PBEsol ΔSCF on r²SCAN+rVV10 geometries gives a Cl atom (bonded to 3 Ru of the surface; one of 2 alike) of the adsorbed product of the step TiCl3* → TiCl2* + Cl* (earlier: TiCl4 dissociates at its bond to Cl) on bare Ru(0001) (coverage 0.99 per nm²) (remark: not checked against measurements; the product may have lower forms) a Cl 2p3/2 binding energy plus the adsorbate-free surface's work function minus the 2p3/2 binding energy of Cl bonded to Ti in gaseous TiCl4 of -1.88 eV.
HSE06 ΔSCF on r²SCAN+rVV10 geometries gives a Cl atom (bonded to In; one of 2 alike) of intact adsorbed InCl3 on amorphous SiO2 with 4.1 OH groups/nm² (adsorbed at an areal density of 0.69/nm²) (remark: not checked against measurements; one small patch, and a learned potential made the glass; the surface is metastable, as it has a lower form) a Cl 2p3/2 core-level shift with respect to In-bound Cl in gaseous InCl3 of -1.25 eV.
r²SCAN ΔSCF on r²SCAN+rVV10 geometries predicts that a Cl atom (bonded to Si, and to Hf of the surface; Cl-Si 2.14 Å, Cl-surface Hf 2.99 Å) of intact adsorbed Si(nPr)Cl3 on hydroxylated monoclinic HfO2(-111) surface (2.3 terminal OH/nm², 2.3 bridging OH/nm²) (adsorbed at an areal density of 0.76/nm²) (remark: not checked against measurements; at best metastable, as a reacted form is lower) has a core-level Cl 2p3/2 binding-energy shift (relative to Cl bonded to Si in gaseous Si(nPr)Cl3) of -1.24 eV, an initial-state part of the Cl 2p3/2 shift (relative to Cl bonded to Si in gaseous Si(nPr)Cl3) of 0.13 eV and a final-state (screening) part of the Cl 2p3/2 shift (relative to Cl bonded to Si in gaseous Si(nPr)Cl3) of -1.37 eV.
PBEsol ΔSCF on r²SCAN+rVV10 geometries predicts that a Cl atom (in Cl2Si; bonded to Si) of reacted SiH2Cl2 (split into Cl2Si (on Ir) and 2 × H (on Ir)) on uncovered (111) face of iridium (adsorbed at an areal density of 0.98/nm²) (remark: not checked against measurements; other products may be lower) has a Cl 2p3/2 binding energy plus the adsorbate-free surface's work function minus the 2p3/2 binding energy of Cl bonded to Si in gaseous SiH2Cl2 of -1.76 eV.
r²SCAN ΔSCF on r²SCAN+rVV10 geometries predicts that a Cl atom (in Cl3Ge; bonded to Ge; one of 3 alike) of reacted GeCl4 (split into Cl3Ge (on Si) and Cl (on Si)) on Si(100)-(2×1), with one H on each dimer atom (coverage 0.85 per nm²) (remark: not checked against measurements; other products may be lower) has a Cl 2p3/2 core-level shift with respect to Ge-bound Cl in gaseous GeCl4 of -2.87 eV, an initial-state part of BE(Cl 2p3/2) − BE(2p3/2 of Ge-bonded Cl in GeCl4 gas) of -1.17 eV and a Cl 2p3/2 core-level shift minus its initial-state part, relative to Cl bonded to Ge in gas-phase GeCl4 of -1.70 eV.
PBEsol ΔSCF on r²SCAN+rVV10 geometries gives a Cl atom (in Cl3OW; bonded to W) of reacted WOCl4 (split into Cl3OW (on Ni and Si) and Cl (on Si)) on bare NiSi(010), in the setting Pnma, whose b is the shortest axis (coverage 0.89 per nm²) (remark: not checked against measurements; the thin slab distorts; the surface is metastable, as it has a lower form; other products may be lower) a Cl 2p3/2 binding energy plus the adsorbate-free surface's work function minus the 2p3/2 binding energy of Cl bonded to W in gaseous WOCl4 of -2.75 eV.
RPBE ΔSCF on r²SCAN+rVV10 geometries predicts that a Cl atom (bonded to S; one of 2 alike) of intact adsorbed SOCl2 on adsorbate-free CoSi2(111) cut to expose an intact Si-Co-Si sandwich layer (adsorbed at an areal density of 0.91/nm²) (remark: not checked against measurements; at best metastable, as a reacted form is lower) has a Cl 2p3/2 binding energy plus the adsorbate-free surface's work function minus the 2p3/2 binding energy of Cl bonded to S in gaseous SOCl2 of -3.42 eV.
RPBE ΔSCF on r²SCAN+rVV10 geometries gives a Cl atom (bonded to Ti of the surface) of reacted SiCl4 (split into Cl3Si (on Si and Ti) and Cl (on Ti)) on bare C54-TiSi2(001) (coverage 0.64 per nm²) (remark: not checked against measurements; the thin slab distorts; the surface is metastable, as it has a lower form; other products may be lower) a Cl 2p3/2 binding energy plus the adsorbate-free surface's work function minus the 2p3/2 binding energy of Cl bonded to Si in gaseous SiCl4 of -4.85 eV.